crystal  case  theory  remark  result
La in place of Hf at the 180° domain wall on (010) in polar orthorhombic (Pca21) Hf0.5Zr0.5O2  with the tetragonal pattern kept and the polar layers in register, cations ordered in planes that alternate along c, at -2% biaxial strain across the polar axis, charge -1, defect at (0, 0, 0) of the non-polar parent's cell, one defect per 53 Å² of wall, wall moving with oxygen staying in its cation tetrahedron  PBEsol on r2SCAN+rVV10 geometries  not checked against measurements; the periodic cell distorts the wall's potential step; a lower state, in which the wall leaves or distant rows reverse, isn't counted; corrected for a drift in the clean cell's energy; uncorrected for its images' field, which can attract the wall  E_b (wall step through the defect, easier direction) 0.209 eV; harder-direction activation barrier for a domain-wall step across the defect 0.250 eV
H⁺ bonded to N at the 180° (10-10) domain wall in wurtzite AlN  the zigzag inversion boundary IDB*, charge +1, one defect per 93 Å² of wall, wall moving held flat  PBEsol on r2SCAN+rVV10 geometries  not checked against measurements; the defect partly reverses its neighbours; uncorrected for its images' field, which can attract the wall  E_b (wall step through the defect, easier direction) 2.252 eV; harder-direction activation barrier for a domain-wall step across the defect 2.959 eV; maximum cumulative energy rise as the domain wall passes the defect, easier direction 3.449 eV; overall DW propagation barrier across the defect site (harder direction) 3.469 eV
a vacancy of O at the 180° domain wall on (100) in tetragonal PbTiO3  with a and b clamped to SrTiO3, charge +2, defect at (0, 0.5, 0.5) of the non-polar parent's cell, one defect per 65 Å² of wall, wall moving held flat  r2SCAN+rVV10  not checked against measurements; uncorrected for its images' field, which can attract the wall  E_b (wall step through the defect, easier direction) 0.225 eV; harder-direction activation barrier for a domain-wall step across the defect 0.433 eV; maximum cumulative energy rise as the domain wall passes the defect, easier direction 0.612 eV; overall DW propagation barrier across the defect site (harder direction) 0.613 eV
Y(Zr) substitutional point defect at the 180° domain wall with (010) wall plane in FE orthorhombic Pca2_1 ZrO2  with the tetragonal pattern reversed and the polar layers in register, which is locally Pbca, charge -1, defect at (0, 0, 0) of the non-polar parent's cell, one defect per 54 Å² of wall, wall moving with oxygen crossing the cation plane  LDA on r2SCAN+rVV10 geometries  not checked against measurements; uncorrected for its images' field, which can attract the wall  E_b (wall step through the defect, easier direction) 0.735 eV; harder-direction activation barrier for a domain-wall step across the defect 0.771 eV; maximum cumulative energy rise as the domain wall passes the defect, easier direction 0.735 eV; overall DW propagation barrier across the defect site (harder direction) 0.771 eV
C replacing N at the 180° (10-10) DW in wurtzite-phase AlN  the zigzag inversion boundary IDB*, at +2% biaxial strain across the polar axis, charge -1, one defect per 93 Å² of wall, wall moving held flat  r2SCAN+rVV10  not checked against measurements; uncorrected for its images' field, which can attract the wall  E_b (wall step through the defect, easier direction) 2.387 eV; harder-direction activation barrier for a domain-wall step across the defect 2.425 eV; maximum cumulative energy rise as the domain wall passes the defect, easier direction 2.576 eV; overall DW propagation barrier across the defect site (harder direction) 2.600 eV
a vacancy of O at the 180° domain wall on (11-20) in R3c LiNbO3  the Y wall, charge +2, defect at (0.25, 0.625, 0.875) of the non-polar parent's rhombohedral cell, one defect per 82 Å² of wall  LDA on r2SCAN+rVV10 geometries  not checked against measurements; uncorrected for its images' field, which can attract the wall  E_b (wall step through the defect, easier direction) 0.225 eV; harder-direction activation barrier for a domain-wall step across the defect 0.230 eV; maximum cumulative energy rise as the domain wall passes the defect, easier direction 0.225 eV; overall DW propagation barrier across the defect site (harder direction) 0.230 eV
F(O) substitutional point defect at the 180° domain wall with (010) wall plane in FE orthorhombic Pca2_1 Hf0.5Zr0.5O2  with the tetragonal pattern kept and the polar layers in register, cations ordered in planes that alternate along c, charge +1, defect at (0.25, 0.75, 0.25) of the non-polar parent's cell, 3-fold O site, one defect per 53 Å² of wall, wall moving with oxygen staying in its cation tetrahedron  r2SCAN on r2SCAN+rVV10 geometries  not checked against measurements; uncorrected for its images' field, which can attract the wall  E_b (wall step through the defect, easier direction) 0.200 eV; harder-direction activation barrier for a domain-wall step across the defect 0.221 eV; maximum cumulative energy rise as the domain wall passes the defect, easier direction 0.218 eV; overall DW propagation barrier across the defect site (harder direction) 0.224 eV
Zr(Hf) substitutional point defect at the 180° domain wall with (010) wall plane in FE orthorhombic Pca2_1 HfO2  with the tetragonal pattern reversed and the polar layers in register, which is locally Pbca, at -2% biaxial strain across the polar axis, charge 0, defect at (0, 0, 0) of the non-polar parent's cell, one defect per 52 Å² of wall, wall moving with oxygen crossing the cation plane  r2SCAN+rVV10  not checked against measurements  E_b (wall step through the defect, easier direction) 0.738 eV; harder-direction activation barrier for a domain-wall step across the defect 0.748 eV; maximum cumulative energy rise as the domain wall passes the defect, easier direction 0.749 eV; overall DW propagation barrier across the defect site (harder direction) 0.750 eV; energy barrier for moving the defect-free domain wall over the same wall area 0.739 eV
aluminum replacing hafnium paired with a vacancy of oxygen at the 180-degree domain wall on (010) in polar orthorhombic (Pca21) Hf0.5Zr0.5O2  with the tetragonal pattern reversed and the polar layers in register, which is locally Pbca, cations ordered in planes that alternate along c, charge +1, defect at (0, 0, 0) and (0.25, -0.25, 0.25) of the non-polar parent's cell, 3-fold O site, one defect per 53 Å² of wall, wall moving with oxygen crossing the cation plane  r2SCAN+rVV10  not checked against measurements; a lower path may be missing; uncorrected for its images' field, which can attract the wall  E_b (wall step through the defect, easier direction) 0.804 eV; harder-direction activation barrier for a domain-wall step across the defect 0.965 eV; maximum cumulative energy rise as the domain wall passes the defect, easier direction 1.026 eV; overall DW propagation barrier across the defect site (harder direction) 1.027 eV
O vacancy at the 180° domain wall on (010) in polar orthorhombic (Pca2₁) HfO2  with the tetragonal pattern reversed and the polar layers in register, which is locally Pbca, charge 0, defect at (0.25, 0.25, 0.25) of the non-polar parent's cell, 4-fold O site, one defect per 53 Å² of wall, wall moving with oxygen crossing the cation plane  PBEsol on r2SCAN+rVV10 geometries  not checked against measurements  E_b (wall step through the defect, easier direction) 0.834 eV; harder-direction activation barrier for a domain-wall step across the defect 0.844 eV; maximum cumulative energy rise as the domain wall passes the defect, easier direction 0.834 eV; overall DW propagation barrier across the defect site (harder direction) 0.844 eV; energy barrier for moving the defect-free domain wall over the same wall area 0.806 eV
Sr replacing Al at the 180° (11-20) DW in wurtzite-phase AlN  the armchair inversion boundary, charge -1, one defect per 107 Å² of wall, wall moving held flat  r2SCAN+rVV10  not checked against measurements; uncorrected for its images' field, which can attract the wall  E_b (wall step through the defect, easier direction) 1.933 eV; harder-direction activation barrier for a domain-wall step across the defect 1.933 eV; maximum cumulative energy rise as the domain wall passes the defect, easier direction 2.370 eV; overall DW propagation barrier across the defect site (harder direction) 2.370 eV
Ga in place of Al at the 180° domain wall on (21-30) in wurtzite AlN  an IDB* with a kink every 2½ cells, whose step moves those kinks, charge 0, one defect per 123 Å² of wall  PBEsol on r2SCAN+rVV10 geometries  not checked against measurements  E_b (wall step through the defect, easier direction) 1.388 eV; harder-direction activation barrier for a domain-wall step across the defect 1.388 eV; maximum cumulative energy rise as the domain wall passes the defect, easier direction 1.502 eV; overall DW propagation barrier across the defect site (harder direction) 1.503 eV; energy barrier for moving the defect-free domain wall over the same wall area 1.397 eV
Ce(Hf) substitutional point defect at the 180° domain wall with (010) wall plane in FE orthorhombic Pca2_1 Hf0.5Zr0.5O2  with the tetragonal pattern reversed and the polar layers in register, which is locally Pbca, cations ordered in planes that alternate along c, charge 0, defect at (0, 0, 0) of the non-polar parent's cell, one defect per 53 Å² of wall, wall moving with oxygen crossing the cation plane  r2SCAN on r2SCAN+rVV10 geometries  not checked against measurements  E_b (wall step through the defect, easier direction) 0.845 eV; harder-direction activation barrier for a domain-wall step across the defect 0.897 eV; maximum cumulative energy rise as the domain wall passes the defect, easier direction 0.879 eV; overall DW propagation barrier across the defect site (harder direction) 0.897 eV; energy barrier for moving the defect-free domain wall over the same wall area 0.774 eV
Ti replacing Ga at the 180° (10-10) DW in wurtzite-phase GaN  the zigzag inversion boundary IDB*, charge +1, one defect per 99 Å² of wall, wall moving held flat  r2SCAN on r2SCAN+rVV10 geometries  not checked against measurements; uncorrected for its images' field, which can attract the wall  E_b (wall step through the defect, easier direction) 3.032 eV; harder-direction activation barrier for a domain-wall step across the defect 3.077 eV; maximum cumulative energy rise as the domain wall passes the defect, easier direction 3.555 eV; overall DW propagation barrier across the defect site (harder direction) 3.574 eV
Ti in place of Zr at the 180° domain wall on (010) in polar orthorhombic (Pca21) ZrO2  with the tetragonal pattern kept and the polar layers in register, charge 0, defect at (0, 0, 0) of the non-polar parent's cell, one defect per 54 Å² of wall, wall moving with oxygen staying in its cation tetrahedron  r2SCAN on r2SCAN+rVV10 geometries  not checked against measurements  E_b (wall step through the defect, easier direction) 0.005 eV; harder-direction activation barrier for a domain-wall step across the defect 0.062 eV; maximum cumulative energy rise as the domain wall passes the defect, easier direction 0.246 eV; overall DW propagation barrier across the defect site (harder direction) 0.247 eV; energy barrier for moving the defect-free domain wall over the same wall area 0.056 eV
Ta in place of Hf paired with N in place of O at the 180° domain wall on (010) in polar orthorhombic (Pca21) Hf0.5Zr0.5O2  with the tetragonal pattern reversed and the polar layers in register, which is locally Pbca, cations ordered in planes that alternate along c, charge 0, defect at (0, 0, 0) and (0.25, -0.25, 0.25) of the non-polar parent's cell, 3-fold O site, one defect per 53 Å² of wall, wall moving with oxygen crossing the cation plane  LDA on r2SCAN+rVV10 geometries  not checked against measurements  E_b (wall step through the defect, easier direction) 0.787 eV; harder-direction activation barrier for a domain-wall step across the defect 0.884 eV; maximum cumulative energy rise as the domain wall passes the defect, easier direction 0.845 eV; overall DW propagation barrier across the defect site (harder direction) 0.884 eV; energy barrier for moving the defect-free domain wall over the same wall area 0.766 eV
N(O) substitutional point defect at the 180° domain wall with (100) wall plane in FE orthorhombic Pca2_1 Hf0.5Zr0.5O2  with the tetragonal pattern reversed and the polar layers in register, cations ordered in planes that alternate along c, charge -1, defect at (0.25, 0.25, 0.25) of the non-polar parent's cell, 4-fold O site, one defect per 51 Å² of wall, wall moving with oxygen crossing the cation plane  r2SCAN+rVV10  not checked against measurements; a lower state, in which the wall leaves or distant rows reverse, isn't counted; uncorrected for its images' field, which can attract the wall  E_b (wall step through the defect, easier direction) 0.031 eV; harder-direction activation barrier for a domain-wall step across the defect 0.168 eV
Sc replacing Al at the 180° (21-30) DW in wurtzite-phase AlN  an IDB* with a kink every 2½ cells, whose step moves those kinks, charge 0, one defect per 82 Å² of wall  r2SCAN on r2SCAN+rVV10 geometries  not checked against measurements  E_b (wall step through the defect, easier direction) 0.853 eV; harder-direction activation barrier for a domain-wall step across the defect 0.864 eV; maximum cumulative energy rise as the domain wall passes the defect, easier direction 1.118 eV; overall DW propagation barrier across the defect site (harder direction) 1.173 eV; energy barrier for moving the defect-free domain wall over the same wall area 1.027 eV
lanthanum replacing hafnium paired with a vacancy of oxygen at the 180-degree domain wall on (010) in polar orthorhombic (Pca21) HfO2  with the tetragonal pattern reversed and the polar layers in register, which is locally Pbca, charge +1, defect at (0, 0, 0) and (0.25, -0.25, -0.25) of the non-polar parent's cell, 3-fold O site, one defect per 53 Å² of wall, wall moving with oxygen crossing the cation plane  r2SCAN+rVV10  not checked against measurements; the defect partly reverses its neighbours; the defect changes its form as the wall passes; a layer can be half reversed, so the wall's places are only nominal; the defect's form is only metastable; a lower path may be missing; a lower form on the path isn't counted; a well on the path isn't counted; uncorrected for its images' field, which can attract the wall  E_b (wall step through the defect, easier direction) 1.029 eV; harder-direction activation barrier for a domain-wall step across the defect 1.270 eV
As replacing N at the 180° (10-10) DW in wurtzite-phase AlN  the zigzag inversion boundary IDB*, charge 0, one defect per 93 Å² of wall, wall moving held flat  r2SCAN+rVV10  not checked against measurements  E_b (wall step through the defect, easier direction) 3.293 eV; harder-direction activation barrier for a domain-wall step across the defect 3.333 eV; maximum cumulative energy rise as the domain wall passes the defect, easier direction 3.436 eV; overall DW propagation barrier across the defect site (harder direction) 3.476 eV; energy barrier for moving the defect-free domain wall over the same wall area 3.109 eV
O replacing N at the 180° (21-30) DW in wurtzite-phase AlN  an IDB* with a kink every 2½ cells, whose step moves those kinks, at -2% biaxial strain across the polar axis, charge +1, one defect per 81 Å² of wall  LDA on r2SCAN+rVV10 geometries  not checked against measurements; uncorrected for its images' field, which can attract the wall  E_b (wall step through the defect, easier direction) 1.041 eV; harder-direction activation barrier for a domain-wall step across the defect 1.045 eV; maximum cumulative energy rise as the domain wall passes the defect, easier direction 1.367 eV; overall DW propagation barrier across the defect site (harder direction) 1.410 eV
Fe_Ti at the 180° (100) domain wall in tetragonal BaTiO3  with a and b clamped to SrTiO3, charge -1, defect at (0.5, 0.5, 0.5) of the non-polar parent's cell, one defect per 65 Å² of wall, wall moving held flat  HSE06 on r2SCAN+rVV10 geometries  not checked against measurements; uncorrected for its images' field, which can attract the wall; may not be converged with the cell's length  E_b (wall step through the defect, easier direction) 0.234 eV; harder-direction activation barrier for a domain-wall step across the defect 0.235 eV; maximum cumulative energy rise as the domain wall passes the defect, easier direction 0.425 eV; overall DW propagation barrier across the defect site (harder direction) 0.426 eV
O vacancy at the 180° domain wall on (010) in polar orthorhombic (Pca2₁) Hf0.5Zr0.5O2  with the tetragonal pattern kept and the polar layers in register, cations ordered in planes that alternate along c, charge 0, defect at (0.25, 0.75, 0.25) of the non-polar parent's cell, 3-fold O site, one defect per 53 Å² of wall, wall moving with oxygen staying in its cation tetrahedron  PBEsol on r2SCAN+rVV10 geometries  not checked against measurements  E_b (wall step through the defect, easier direction) 0.044 eV; harder-direction activation barrier for a domain-wall step across the defect 0.052 eV; maximum cumulative energy rise as the domain wall passes the defect, easier direction 0.184 eV; overall DW propagation barrier across the defect site (harder direction) 0.195 eV; energy barrier for moving the defect-free domain wall over the same wall area 0.127 eV
Zr_Ti at the 180° (110) domain wall in tetragonal PbTiO3  with a and b clamped to SrTiO3, charge 0, defect at (0.5, 0.5, 0.5) of the non-polar parent's cell, one defect per 91 Å² of wall  LDA on r2SCAN+rVV10 geometries  not checked against measurements; may not be converged with the cell's length  E_b (wall step through the defect, easier direction) 0.150 eV; harder-direction activation barrier for a domain-wall step across the defect 0.151 eV; maximum cumulative energy rise as the domain wall passes the defect, easier direction 0.470 eV; overall DW propagation barrier across the defect site (harder direction) 0.471 eV; energy barrier for moving the defect-free domain wall over the same wall area 0.373 eV
Ta in place of Al at the 180° domain wall on (21-30) in wurtzite AlN  an IDB* with a kink every 2½ cells, whose step moves those kinks, charge +2, one defect per 82 Å² of wall  HSE06 on r2SCAN+rVV10 geometries  not checked against measurements; uncorrected for its images' field, which can attract the wall  E_b (wall step through the defect, easier direction) 0.650 eV; harder-direction activation barrier for a domain-wall step across the defect 0.652 eV; maximum cumulative energy rise as the domain wall passes the defect, easier direction 1.116 eV; overall DW propagation barrier across the defect site (harder direction) 1.166 eV
Gd replacing Ga at the 180° (10-10) DW in wurtzite-phase GaN  the zigzag inversion boundary IDB*, charge 0, one defect per 99 Å² of wall, wall moving held flat  PBEsol on r2SCAN+rVV10 geometries  not checked against measurements  E_b (wall step through the defect, easier direction) 3.223 eV; harder-direction activation barrier for a domain-wall step across the defect 3.429 eV; maximum cumulative energy rise as the domain wall passes the defect, easier direction 3.425 eV; overall DW propagation barrier across the defect site (harder direction) 3.446 eV; energy barrier for moving the defect-free domain wall over the same wall area 3.305 eV
Sc replacing Ga at the 180° (21-30) DW in wurtzite-phase GaN  an IDB* with a kink every 2½ cells, whose step moves those kinks, charge 0, one defect per 87 Å² of wall  LDA on r2SCAN+rVV10 geometries  not checked against measurements  E_b (wall step through the defect, easier direction) 0.936 eV; harder-direction activation barrier for a domain-wall step across the defect 0.940 eV; maximum cumulative energy rise as the domain wall passes the defect, easier direction 1.292 eV; overall DW propagation barrier across the defect site (harder direction) 1.319 eV; energy barrier for moving the defect-free domain wall over the same wall area 1.146 eV
Ti(Hf) substitutional point defect at the 180° domain wall with (010) wall plane in FE orthorhombic Pca2_1 Hf0.5Zr0.5O2  with the tetragonal pattern reversed and the polar layers in register, which is locally Pbca, cations ordered in planes that alternate along c, charge 0, defect at (0, 0, 0) of the non-polar parent's cell, one defect per 53 Å² of wall, wall moving with oxygen crossing the cation plane  HSE06 on r2SCAN+rVV10 geometries  not checked against measurements  E_b (wall step through the defect, easier direction) 0.742 eV; harder-direction activation barrier for a domain-wall step across the defect 0.757 eV; maximum cumulative energy rise as the domain wall passes the defect, easier direction 0.905 eV; overall DW propagation barrier across the defect site (harder direction) 0.905 eV; energy barrier for moving the defect-free domain wall over the same wall area 0.849 eV
Y replacing Al at the 180° (21-30) DW in wurtzite-phase AlN  an IDB* with a kink every 2½ cells, whose step moves those kinks, at +4% biaxial strain across the polar axis, charge 0, one defect per 83 Å² of wall  r2SCAN on r2SCAN+rVV10 geometries  not checked against measurements  E_b (wall step through the defect, easier direction) 0.503 eV; harder-direction activation barrier for a domain-wall step across the defect 0.520 eV; maximum cumulative energy rise as the domain wall passes the defect, easier direction 0.857 eV; overall DW propagation barrier across the defect site (harder direction) 0.904 eV; energy barrier for moving the defect-free domain wall over the same wall area 0.678 eV
In replacing Ga at the 180° (10-10) DW in wurtzite-phase GaN  the zigzag inversion boundary IDB*, charge 0, one defect per 99 Å² of wall, wall moving held flat  PBEsol on r2SCAN+rVV10 geometries  not checked against measurements  E_b (wall step through the defect, easier direction) 3.423 eV; harder-direction activation barrier for a domain-wall step across the defect 3.500 eV; maximum cumulative energy rise as the domain wall passes the defect, easier direction 3.518 eV; overall DW propagation barrier across the defect site (harder direction) 3.525 eV; energy barrier for moving the defect-free domain wall over the same wall area 3.305 eV
Yb replacing Ga at the 180° (10-10) DW in wurtzite-phase GaN  the zigzag inversion boundary IDB*, charge 0, one defect per 99 Å² of wall, wall moving held flat  LDA on r2SCAN+rVV10 geometries  not checked against measurements  E_b (wall step through the defect, easier direction) 3.334 eV; harder-direction activation barrier for a domain-wall step across the defect 3.518 eV; maximum cumulative energy rise as the domain wall passes the defect, easier direction 3.582 eV; overall DW propagation barrier across the defect site (harder direction) 3.601 eV; energy barrier for moving the defect-free domain wall over the same wall area 3.459 eV
V in place of Nb at the 180° domain wall on (11-20) in R3c LiNbO3  the Y wall, charge 0, defect at (0.5, 0.5, 0.5) of the non-polar parent's rhombohedral cell, one defect per 82 Å² of wall  r2SCAN+rVV10  not checked against measurements  E_b (wall step through the defect, easier direction) 0.318 eV; harder-direction activation barrier for a domain-wall step across the defect 0.318 eV; maximum cumulative energy rise as the domain wall passes the defect, easier direction 0.445 eV; overall DW propagation barrier across the defect site (harder direction) 0.445 eV; energy barrier for moving the defect-free domain wall over the same wall area 0.212 eV